{"formula": "R8 Ge", "sg": "R-3", "case": "As substituting for Ge (site 2 of 2), 1 in 32", "xc": "PBEsol", "average DOS within approximately ±0.4 eV of the Fermi level [states/eV per atom]": 0.199}
{"formula": "w-BN", "case": "(11-20) surface plane, slab thickness = 3.8 Å", "xc": "LDA", "E_surf [J m-2]": 3.13}
{"formula": "chalcopyrite MgN2Si", "case": "(110) surface plane, slab thickness = 6.5 Å", "xc": "PW91", "remark": "doubtful: it includes the strain energy of another functional's geometry", "E_surf [J m-2]": 2.00}
{"formula": "TaW2N3", "sg": "Amm2", "case": "C substituting for N (next to 6 W), under -1.5% of biaxial strain in the (100) plane ({0001} on the underlying hexagonal axes), 16.7% C", "xc": "TPSS", "average DOS within approximately ±0.4 eV of the Fermi level [states/eV per atom]": 0.340}
{"formula": "Al2O3", "sg": "R-3", "case": "Sn substituting for Al (site 1 of 3), 1 in 16", "xc": "PET-OMat-S (machine-learned potential)", "energy of substitution [eV]": 6.20}
{"formula": "AlGaN2", "sg": "R-3m", "case": "neutral point defect v(Al), 32 atoms per supercell", "xc": "HSE06", "calculated max. energy gap near E_F [eV]": 1.917, "calculated energy gap between occupied and unoccupied states [eV]": 0.000}
{"formula": "NbW3", "sg": "Cmmm", "case": "(010) surface plane, slab thickness = 4.5 Å", "xc": "r2SCAN", "avg. NN distance r_NN [angstrom]": 2.595, "slab thickness d between the centres of the outermost atoms [angstrom]": 2.419, "minimum nearest-neighbour distance [angstrom]": 2.526}
{"formula": "Ag2Cl5Cu2Li", "sg": "Cm", "xc": "PBE", "formation energy from the elements [eV per atom]": -0.82}